Computed values

When the N$_{O}$ defect in rhombohedral perovskite LaAlO$_{3}$ (net spin 1 μB at charge +2 and 2 μB at charge +1, in a metastable form at charge +1) is calculated with DFT-r2SCAN (remark: one charge is never the lowest (negative U); a lower electronic state was found; from an extrapolated curve; such barriers missed their lab check, and real ones can be far lower), the electron capture barrier E$_{b}$ (classical, CCD, initial charge state q = +2) is 0.08 eV, the ΔE$_{b}$ for e⁻ capture (Marcus), initial charge state +2 is 0.10 eV and the Marcus barrier height for hole trapping at the defect with charge +1 is 1.36 eV.
When an O atom (bonded to 1 In and 3 Zn; 2.57 Å from the defect) at an O vacancy with one H 2.5 Å away (charge -1; as H on metal; the missing O was bonded to 1 In and 3 Zn; the metals nearest to the vacant site are In at 1.6 Å, Zn at 1.8 Å, Zn at 1.8 Å, Zn at 2.1 Å and In at 3.4 Å) in amorphous oxide of In and Zn in the atomic ratio 1:2 is calculated with DFT-r2SCAN (remark: not checked against measurements; a learned potential made the glass; it may ionize in a larger cell; metals trap two of the electrons, and in HSE06 such forms are almost never as stable as charge +1; without the cell's charged background, about 0.2 eV higher per unit of positive charge; with the core hole its sign may differ), the initial-state contribution to the O 1s binding energy shift from the average over O atoms in the defect-free film is -0.18 eV and the defect-induced initial-state shift in the O 1s binding energy of the same atom is -0.09 eV.
When the C$_{Se}$ defect in ordered Mg$_{0.25}$Zn$_{0.75}$Se (space group P-43m, no. 215) (an ordered alloy) is calculated with DFT-HSE06 (remark: a further charge may be stable), the lowest stable charge state is -2 e.
When the gas-phase abstraction reaction Ru(C4H6)(PhEt) + NH$_{2}$ → Ru(cyclo[C(CH$_{2}$CH$_{2}$)CHCHCHCHCH])(CH$_{2}$CHCHCH$_{2}$) + NH$_{3}$ (PhEt: ethylbenzene) is calculated with ωB97X-D3(BJ), the ΔS$_{r}$(T = 298 K, P = 1 bar) is 2.8 J/(mol K) and the ZPE contribution to the enthalpy of reaction is 0.9 kJ/mol.
When an O atom (bonded to 3 In and 1 Zn; 3.31 Å from the defect) at interstitial H (charge -1; as H on metal; nearest metals Ga at 1.8 Å, In at 1.9 Å, Zn at 3.0 Å, In at 3.4 Å and In at 3.4 Å) in amorphous In-Ga-Zn oxide (In:Ga:Zn = 3:1:1) is calculated with DFT-r2SCAN (remark: not checked against measurements; a learned potential made the glass; usually not the lowest form at this charge; without the cell's charged background, about 0.2 eV higher per unit of positive charge; with the core hole its sign may differ), the initial-state contribution to the O 1s binding energy shift from the average over O atoms in the defect-free film is -0.02 eV and the defect-induced initial-state shift in the O 1s binding energy of the same atom is 0.09 eV.
We ran one-shot HSE06 on r2SCAN+rVV10 orbitals and geometries on a Pca2_1 Hf$_{0.5}$Zr$_{0.5}$O$_{2}$ (101) slab in vacuum (8 cation layers) (polar axis c, Hf and Zr in alternate planes, with 1 × (O added as a peroxide) on each face per 37 Å² cell) (remark: not checked against measurements; it may have no barrier to the lower form; only metastable; the k-mesh can miss a band edge) and found that its electron affinity (EA) based on the bulk conduction band edge, on the face with positive polarisation charge is 1.32 eV and its electron affinity from the bulk CBM at the negative polar surface is 3.54 eV.
When the Zr$_{i}$ defect in monoclinic ZrO$_{2}$ (net spin 1 μB at charge +3 and 0 μB at charge +2) is calculated with HISS (remark: such barriers missed their lab check, and real ones can be far lower), the electron capture barrier E$_{b}$ (classical, CCD, initial charge state q = +3) is 0.45 eV and the ΔE$_{b}$ for e⁻ capture (Marcus), initial charge state +3 is 0.26 eV.
We ran LAK on r2SCAN geometries on an O atom (bonded to 2 In, 1 Ga and 1 Zn at 1.95 to 2.30 Å) (the lower in coupling of 2 such) in amorphous InGaZnO_x (In/Ga/Zn molar ratio 2/1/1) (defect-free, quenched sample 8) (remark: such values missed their lab check; a learned potential made the glass; the sign means little, as η is near 1) and found that its C_Q (e²qQ/h) of ¹⁷O is -1.87 MHz.